Simulation summary

AgInGeS4 (space group I-4), Cl substituting for S, 1-in-20 replacement / r2SCAN / total spin magnetic moment of the cell: 1 μB / highest spin moment of any atom: 0.231 μB
fergusonite LaNbO4 (space group C2/c), Mo substituting for La, 1 in 4 / r2SCAN / total spin magnetic moment of the cell: 3 μB
double perovskite Sr2CoNbO6 (space group Fm-3m), neutral antisite Nb on the Co sublattice, 40-atom simulation cell / mBEEF / total spin magnetic moment of the cell: 10 μB / highest spin moment of any atom: 2.799 μB
inverse spinel magnesium orthotitanate (space group Imma), P substituting for O (next to 3 Mg and 1 Ti), 1-in-16 replacement / PBEsol+U / total spin magnetic moment of the cell: 0.999 μB / highest spin moment of any atom: 0.317 μB
KHfO3 (space group C2/m), neutral K vacancy defect, 40-atom simulation cell / rev-vdW-DF2 / total spin magnetic moment of the cell: 0.998 μB / highest spin moment of any atom: 0.180 μB
cubic calcium metasilicate perovskite, Y substituting for Ca, x_Y = 25% / LDA (VWN) (remark: doubtful) / total spin magnetic moment of the cell: 0.001 μB / highest spin moment of any atom: 0.000 μB
In5Ga3P6Sb2 (space group Fmm2), neutral In vacancy defect (next to 4 P), 32-atom simulation cell / PBEsol (remark: doubtful) / total spin magnetic moment of the cell: 0.248 μB / highest spin moment of any atom: 0.018 μB
wolframite-type indium vanadate, Br substituting for O (2-fold site), 1-in-16 replacement / WC / total spin magnetic moment of the cell: 1 μB / highest spin moment of any atom: 0.830 μB
chalcopyrite ZnSiP2 (space group I-42d), Mn substituting for Si, 1 in 10 / PBEsol+SOC / total spin magnetic moment of the cell: 3 μB / highest spin moment of any atom: 2.967 μB / maximum on-site orbital magnetic moment (absolute value): 0.011 μB
BeHgGeSe4 (space group I-4), Sb substituting for Ge, 1-in-5 replacement / r2SCAN+D3(BJ) / total spin magnetic moment of the cell: 0.926 μB / highest spin moment of any atom: 0.114 μB
Rb3TaS2Se2 (space group Fmm2), As substituting for S, 25% As / r2SCAN / total spin magnetic moment of the cell: 1 μB / highest spin moment of any atom: 0.377 μB
YHBrI (space group R3m), neutral H vacancy, 28-atom cell / rev-vdW-DF2 / total spin magnetic moment of the cell: 0.999 μB / highest spin moment of any atom: 0.172 μB
Hg2ZnSTe2 (space group I-4m2), Sb substituting for S, 1-in-5 replacement / LDA (remark: doubtful) / total spin magnetic moment of the cell: 0.468 μB / highest spin moment of any atom: 0.132 μB
RbK3Au2Sb2 (space group Pm), neutral Rb vacancy, 32-atom cell / RS-DDH (remark: doubtful) / total spin magnetic moment of the cell: 1 μB
BeP2 (beryllium diphosphide) (space group C2/c), vanadium substituting for P (site 1 of 5), 1-in-16 replacement / r2SCAN+rVV10 / total spin magnetic moment of the cell: 4 μB / highest spin moment of any atom: 2.625 μB
Hf2SnSSe5 (space group P3m1), neutral Se vacancy defect (site 2 of 5), 36-atom simulation cell / r2SCAN+D3(BJ) (remark: doubtful: the moment doesn't fit the electron count, so bands are partly filled on this k-mesh) / total spin magnetic moment of the cell: 1.295 μB / highest spin moment of any atom: 0.159 μB